Crystal & Space group & Case & Functional & Remark & Result \\
\hline
substitutional N at the O site in low-density amorphous InGaZnO4 (ρ = 5.24 g/cm³) & - & O site originally coordinated by two Zn at 2.02 and 2.04 Å and two In at 2.22 and 2.23 Å & HISS & a learned potential made the glass; not checked against measurements, and a related check on crystals missed; a single hole may be bound too weakly; one site in one model & E_CBM - E(-1/0) 1.55 eV; acceptor ionization energy (-1/0) 1.99 eV \\
amorphous In-Ga oxide (In:Ga = 3:1) & - & Ga atom (bonded to 4 O; 3.17 Å from the defect) at interstitial H (charge +1; as a hydroxyl; nearest metals Ga at 2.5 Å, In at 2.7 Å, Ga at 2.9 Å, Ga at 3.2 Å and In at 3.2 Å) & HSE06 on r2SCAN geometries & such values missed their lab check; a learned potential made the glass & ⁷¹Ga quadrupolar coupling constant C_Q -19.4 MHz \\
a parallel bilayer of PtSe2 on HfSe2 midway between AbC AbC and AbC BcA stacking & - & sites lettered from the bottom, anions in capitals, strained to a common lattice & DFT-LDA & not checked against measurements & E_rel (reference: AbC AbC stacking) 46.22 meV per unit cell; vertical separation between the closest atomic planes of neighboring layers 2.990 Å; out-of-plane potential difference (top minus bottom, in vacuum) 4.0 mV \\
the reaction CHNH* → HCN* + H* on Al/Ir-terminated IrAl(110) & - & - & rev-vdW-DF2 & this method missed its lab check & forward activation barrier from the adsorbed reactant 1.47 eV \\
Al2O3/GaN(0001) interface & - & N atom (bonded to 1 H at 1.01 Å and 3 Ga at 1.96 to 1.97 Å; bonded to the added H; 1.3 Å into the GaN from the interface at the N face (000-1) of GaN) at interstitial H (charge +1; 2.3 Å into the GaN from the interface at the N face (000-1) of GaN) in a stack & PBEsol ΔSCF on HSE06 geometries & atoms' shifts narrowly missed their lab check; one small model of the interface; the glass has partly ordered & N 1s core-level shift (CLS) referenced to the same atom in the defect-free cell 1.03 eV; initial-state contribution to the N 1s core-level shift relative to the same atom without the defect 0.66 eV; N 1s ΔBE, final-state part (with defect minus without, same atom) 0.37 eV \\
a polycrystalline bcc Mo interconnect line with a 1 nm nonconducting liner & - & trench twice as deep as wide, 295 K, diffuse walls, grains as long as the conductor is wide & r2SCAN + a Boltzmann-Landauer line model & not checked against measurements; some of the line model's inputs missed their lab checks; the grain boundaries' resistance may not be converged & normalized line resistance R/L for a 8 nm trench width 3110 Ω/μm; normalized line resistance R/L for a 10 nm trench width 1470 Ω/μm; normalized line resistance R/L for a 15 nm trench width 421 Ω/μm; normalized line resistance R/L for a 20 nm trench width 184 Ω/μm; normalized line resistance R/L for a 50 nm trench width 17.1 Ω/μm; normalized line resistance R/L for a 12 nm trench width 826 Ω/μm \\
wurtzite GaN & - & F at an interstitial site complexed with Ge incorporated on the Ga sublattice (F_i–Ge_Ga), ground-state configuration in each charge state & hybrid DFT (HSE06) & the pair may not be bound; not checked against measurements & E(0/+2) - E_VBM 0.22 eV; pressure coefficient of the (+2/0) transition level relative to the valence band maximum -16 meV/GPa; pressure coefficient of E_C − ε(+2/0) 54 meV/GPa \\
H-covered Si(001)-2×1 & - & reaction Si3H8(g) + H* → Si2H5* + SiH4(g) (exchange with a surface group; the molecule's Si atom gives one of its own H atoms to the leaving group, and takes the surface's) at a surface Si atom, 2.36 nm² cell & transition-state theory on HSE06-D3(BJ)//r2SCAN+rVV10 & not checked against measurements & log10 k (s⁻¹) for barrier crossing from the adsorbed state, 800 °C 5.4; log10 k (s⁻¹) for barrier crossing from the adsorbed state, 1000 °C 6.5 \\
single tungsten adatom supported on monolayer SnS2 in the 1T phase & - & incl. any reaction with the surface & HSE06+D3(BJ)//r2SCAN+rVV10 & the same calculation in r2SCAN+rVV10 missed its lab check; it reacts with the surface, and a lower structure may well be missing & binding energy relative to the free atom (positive = bound) 6.42 eV \\
oxygen vacancy in amorphous In–Ga–Zn–O (In:Ga:Zn = 2:1:2) & - & mean over samples, E_F = E_c, versus ½O2 & hybrid DFT (HSE06) & a learned potential made the glass; not checked against measurements & formation energy of the energetically most favourable site, charge +2 1.73 eV; formation energy of the energetically most favourable site, charge 0 2.29 eV \\
tetragonal OsNb2B2 & #128 & at the r2SCAN equilibrium geometry & r2SCAN+SOC & - & (ρ₀λ)_a, constant mean free path 22.0 ×10⁻¹⁶ Ω m²; ρλ along the c axis at constant λ 16.9 ×10⁻¹⁶ Ω m²; ρλ (constant λ, from direction-averaged σ) 20.0 ×10⁻¹⁶ Ω m² \\
reaction Al(dmap)I2* → Al(dmap)I* + I* on Al-terminated θ-CuAl2(001) & - & dmap: 1-dimethylamino-2-propoxide & harmonic transition-state theory on r2SCAN+rVV10//rev-vdW-DF2 & the same calculation in rev-vdW-DF2 missed its lab check on barriers & log10(k_f/s⁻¹) at 200 °C 11.4; log10(k_f/s⁻¹) at 300 °C 11.5; log10(k_f/s⁻¹) at 400 °C 11.7; log10(k_rev/s⁻¹) at 300 °C, per site at unit coverages 10.4; log10 of the reactive uptake coefficient per gas-surface collision at T = 300 °C 0.0 \\
the reaction CH3CH(CH3)CHC(CH3)CH3* → CH3C(CH3)CHC(CH3)CH3* + H* on Ru(10-15) & - & - & harmonic transition-state theory on RPBE//rev-vdW-DF2 & - & log10(k_f/s⁻¹) at 200 °C 12.0; log10(k_f/s⁻¹) at 300 °C 12.3; log10(k_f/s⁻¹) at 400 °C 12.5; log10(k_rev/s⁻¹) at 300 °C, per site at unit coverages 6.7; log10 of the reactive uptake coefficient per gas-surface collision at T = 300 °C -3.4 \\
amorphous HfO2 with 6.7 OH per nm² & - & tetrakis(tert-butoxo)hafnium adsorbed on a full inhibitor layer of (dimethylamino)trimethylsilane (bound by SiMe3(NMe2) + H* → SiC3H9* + C2H7N; 2.5 per nm²), 1.19 nm² cell & ωB97M-V//r2SCAN+rVV10 & not checked against measurements; crowded by its periodic images; one patch of a glass that a learned potential made & energy of molecular adsorption, with negative values meaning bound -1.14 eV \\
wurtzite GaN with Y on 33.3% of the cation sites & - & (0001) film at +1% biaxial strain, one quasi-random Ga32Y16N48 cell, uniform polarization reversal through the layered hexagonal structure & r2SCAN+rVV10 & - & ferroelectric polarization P_s along c, half of the total reversal 2P_s 100.7 μC cm⁻²; mean displacement of the anion sublattice relative to the cation sublattice 1.099 Å; effective charge of an anion over its travel -3.06 e \\
β-Si3N4(0001) terminated with 6.0 NH2 and 6.0 NH groups per nm² & - & reaction N-Hf(NH2)(NEtMe)2* + NH3 → N-Hf(NH2)2(NEtMe)* + HNEtMe (co-reactant's ligand exchange; following N-H* + Hf(NEtMe)4 → N-Hf(NEtMe)3* + HNEtMe and then N-Hf(NEtMe)3* + NH3 → N-Hf(NH2)(NEtMe)2* + HNEtMe; the grafted Hf is bonded to one NH and one NH2 of the surface), surface supercell of 1.50 nm² & HSE06-D3(BJ)//r2SCAN+rVV10 & not checked against measurements & E_ads of the unreacted molecule (negative = bound) -0.60 eV; reaction energy from separated reactants to separated products 0.36 eV; E(separated products, best site found) − E(separated reactants) 0.22 eV; energy change from separated reactants to products still adsorbed on the surface -0.13 eV; energy needed to release the adsorbed product into the gas phase 0.49 eV \\
the reaction Ta(NH)Br* + H* → Ta(NH)* + HBr* on N-terminated ε-TaN(10-11) & - & - & harmonic transition-state theory on RPBE//rev-vdW-DF2 & only an estimate, as no saddle converged & common logarithm of the rate constant of the forward reaction in s⁻¹ per site, at 200 °C and unit coverages -19.5; common logarithm of the rate constant of the forward reaction in s⁻¹ per site, at 300 °C and unit coverages -13.6; common logarithm of the rate constant of the forward reaction in s⁻¹ per site, at 400 °C and unit coverages -9.4 \\
reactant complex of the gas-phase abstraction Pt(MeCp)(CH3)3 + CH3 → Pt(cyclo[C(CH2)CHCHCHCH])(CH3)3 + CH4 & - & in the doublet electronic state & ωB97M-V//ωB97X-D3(BJ) & not checked against measurements & enthalpy change from the free reactants at 298 K -3.9 kJ mol⁻¹ \\
clean TiN(100) slab & - & Cl atom (bonded to Si, and to Ti of the surface; one of 2 alike) of intact adsorbed SiH2Cl2, surface coverage 0.86 nm⁻² & r2SCAN+rVV10 & at best metastable, as a reacted form is lower & r(Cl-Si) 2.22 Å; Cl–Ti bond length to the surface 2.64 Å; height z (z = 0 at the top heavy atom of the adsorbate-free surface) 2.5 Å \\
TiO2 (anatase, 8 f.u.) with B on 1 of the Ti sites and F on 1 of the O sites & - & minimum-energy configuration among those examined, no residual stress, sp. gr. P1, anatase parent-cell axes (a ≤ b), monodomain at constant strain and 0 K & DFT-LDA & the same calculation in r2SCAN+rVV10 missed its lab check; the cell is polar, so this may be a frozen ferroelectric's response & mean static relative permittivity 33.6; static ε_r (E ∥ a) 42.9; ε_b(0) 33.9; ε_c(0) 24.0 \\
CHNCH2CH2N on Al/Ni-terminated NiAl(110) & - & - & r2SCAN+rVV10//rev-vdW-DF2 & the same calculation in rev-vdW-DF2 missed its lab check & ΔE_f (vs. CH4(g), NH3(g), H2(g)) 3.85 eV \\
ZrO2:Ti (6.25 cat%) in the monoclinic P21/c phase & - & ε_xx = ε_yy = 0% referred to the polar phase's (111) plane, this phase's own lowest-energy orientation, one SQS realization, Zr30Ti2O64 & r2SCAN+rVV10 & the monoclinic phase is strongly distorted & mass per unit volume 5.672 g/cc; effective phonon frequency of the polar modes 290 cm⁻¹ \\
gaseous GeCl3(NMe2) & - & name: trichloro(dimethylamino)germane & ωB97X-D3(BJ) & - & ∠(Cl–Ge–N)_max 113 deg \\
dissociation of NiO(acac)* into Ni(acac)* and O* on Ni(111) & - & acac: acetylacetonate & rev-vdW-DF2 & this method puts whole depositions too far uphill & reaction energy E_rxn, non-interacting separate adsorbates 0.12 eV \\
Y,Ga-codoped polar orthorhombic (Pca2_1) ZrO2 with Y on 6.25% and Ga on 6.25% of the cation sites and compensating vacancies on 3.12% of the O sites & - & stress-free, Zr28Y2Ga2O62 SQS supercell, one configuration & DFT (PBEsol) & not checked against measurements & Hill average of the bulk modulus, K_H 197 GPa; VRH shear modulus 82 GPa \\
SiI2_ad → SiI_ad + I_ad on RhSi(011) (MnP-type, Si-terminated, axes b < a < c) & - & - & rev-vdW-DF2 & not checked against measurements & reaction energy E_rxn, non-interacting separate adsorbates 0.03 eV \\
tetragonal CaAl4 & #139 & at the r2SCAN equilibrium geometry & DFT (PBEsol) & - & specific Sharvin conductance, (001) plane 0.279 ×10¹⁵ S/m²; specific Sharvin conductance, (100) plane 0.478 ×10¹⁵ S/m²; specific Sharvin conductance, (110) plane 0.483 ×10¹⁵ S/m²; specific Sharvin conductance, (101) plane 0.457 ×10¹⁵ S/m²; specific Sharvin conductance, (111) plane 0.472 ×10¹⁵ S/m² \\
aqueous reaction with reactants Br2 and GaCl2(SbH2)(H2O) and products SbH2Br and GaBrCl2(H2O) & - & 1 M undissociated species in pure water, implicit solvent only & ωB97M-V/C-PCM//B3LYP-D4 & checked against only a few measurements & reaction free energy at 25 °C -229.4 kJ mol⁻¹ \\
Au3/Ir(111) & - & unreacted adsorbed state & r2SCAN+rVV10 & this method missed its lab check & energy of the heaped or upright form less the flat-lying form 0.72 eV \\
amorphous Ta2O5 with 4.7 OH groups per square nanometer and the Mo(CO)5 adsorbate left when Mo(CO)6 reacts and CO leaves & - & reaction Mo(CO)5* + H2 → Mo(CO)5(H2) (which leaves the surface), A = 1.27 nm², P = 10 Pa & transition-state theory on ωB97M-V//r2SCAN+rVV10 & not checked against measurements; one patch of a glass that a learned potential made; the slab has a lower form & Arrhenius activation energy of the surface reaction starting from the adsorbed state at 250 °C 0.72 eV; log10(k/s⁻¹) from the adsorbed state at 250 °C 5.8; log10 of the reverse rate constant in s⁻¹ at 250 °C 8.9; Arrhenius activation energy of the gaseous product's desorption step, 250 °C 0.67 eV; base-10 logarithm of the product desorption rate constant in s⁻¹ at 250 °C 11.7; lg of the reactive collision probability at the surface at 250 °C -6.0 \\
isolated neutral O–Bi atom pair & - & collision treated classically, repulsive wall only, lowest state found, as a function of relative translational energy & scalar-relativistic Hartree-Fock & not checked against measurements & momentum transfer cross-section σ_mt at a collision energy of 100 eV 3.48 Å²; momentum transfer cross-section σ_mt at a collision energy of 300 eV 2.08 Å²; momentum transfer cross-section σ_mt at a collision energy of 1000 eV 1.05 Å²; momentum transfer cross-section σ_mt at a collision energy of 3000 eV 0.504 Å² \\
polar orthorhombic (Pca21) Hf0.5Zr0.5O2 with Al on 6.25% of the cation sites, compensating vacancies on 1.56% of the O sites and uncompensated vacancies on 3.12% of the O sites & - & stress-free, one quasi-random Hf15Zr15Al2O61 cell, uniform polarization reversal through the tetragonal structure & DFT (PBEsol) & not checked against measurements & ΔE_sw (switching barrier) 64.7 meV per formula unit; energy offset of the reversed-polarization state from the starting state, without dopant migration 54.8 meV per formula unit; ferroelectric polarization P_s along c, half of the total reversal 2P_s 51.9 μC cm⁻² \\